Simulation summary

Calculations on intermetallic Fe2Pt3CoNi2 (#25) with DFT-PBEsol yield an average volume per atom of 12.6 Å^3/atom.
Calculations on K2TaPO6 (Fm-3m) with DFT (LDA) yield a computed band gap of 2.84 eV.
Calculations on intermetallic MnCo3Ni (#160) with MEAM (force field) yield an average volume per atom of 11.2 Å^3/atom.
Calculations on BGe2Nb (#160) with DFT-PBE yield a theoretical density of 6.633 g/cm^3, a mean distance to the closest neighbouring atom of 2.397 Å, a cell length a of 3.227 Å, a lattice constant c of 20.73 Å and a mean distance between the niobium site and the 4 closest atoms of 2.373 Å.
Calculations on Ge2SbV (#160) with DFT-PBEsol yield a formation energy per atom of 0.16 eV/atom.
With PBE+D3(BJ), we obtain for CdCl2 (cadmium chloride) (#166) a VRH shear modulus G of 10.30 GPa, an aggregate Young's modulus Y (VRH) of 26.71 GPa, a single-crystal elastic constant C11 of 54.57 GPa, a single-crystal elastic constant C12 of 21.44 GPa and a single-crystal elastic constant C13 of 11.41 GPa.
Calculations on SSeV (#187) with PBE+D3(BJ) yield a theoretical density of 5.021 g/cm^3, a mean distance to the closest neighbouring atom of 2.396 Å, a cell length a of 3.210 Å, a lattice constant c of 24.01 Å and a mean distance between the vanadium site and the 6 closest atoms of 2.410 Å.
With PET-OMat-S+D3(BJ) (machine-learned potential), we obtain for Hf2S3Se (#156) a VRH shear modulus G of 28.85 GPa, an aggregate Young's modulus Y (VRH) of 70.37 GPa, a single-crystal elastic constant C11 of 135.1 GPa, a single-crystal elastic constant C12 of 29.52 GPa, a single-crystal elastic constant C13 of 11.36 GPa and a single-crystal elastic constant C33 of 50.25 GPa.
Calculations on calcite-type BO3Sc with DFT-PBE yield a computed band gap of 4.17 eV.
With DFT-PBEsol, we obtain for intermetallic Mg3Zn (#221) a theoretical density of 2.909 g/cm^3, a mean distance to the closest neighbouring atom of 3.033 Å, a cell length a of 4.290 Å and a mean distance between the magnesium site and the 12 closest atoms of 3.033 Å. Experiment gives Mg3Zn (amorphous) a density of 2.65 g/cm³ (metallic glass).
Calculations on tetragonal CuI (ε_[110] = -1%, uniaxial) with optB88-vdW yield an elastic strain energy of -0.069 meV atom⁻¹ and an axial stress under uniaxial loading (tensile positive) of 0.071 GPa.
Calculations on intermetallic Au3Cu4 (#44) (+1% isotropic strain within the (001) plane) with DFT-PBEsol yield a maximum first-shell bond length around copper of 2.872 Å.
With DFT (LDA), we obtain for BSbO4 (I41/amd) a wavenumber of the lowest-lying optical phonon at the Brillouin zone centre (negative if imaginary) of 71.11 cm⁻¹.
Calculations on intermetallic FeCoNiAl (#99) (+4.5% [100]/[001] shear strain) with DFT-PBEsol yield a magnetization M of 1.09 μB/atom.
Calculations on ScTaC2 (scandium tantalum carbide) (#227) with PET-OMAD-S (machine-learned potential) yield a VRH shear modulus G of 166.9 GPa, an aggregate Young's modulus Y (VRH) of 401.3 GPa, a max. Γ phonon freq. (computed cell) of 708.9 cm⁻¹ and an energy relative to the ordered R-3m structure of 1.831 meV atom⁻¹.
Calculations on VRuO3 (vanadium ruthenium oxide) (#155) with SevenNet-l3i5 (machine-learned potential) (remark: doubtful: it relaxed to a cell whose proportions differ from the given one's by over 8%) yield an average volume per atom of 10.9 Å^3/atom.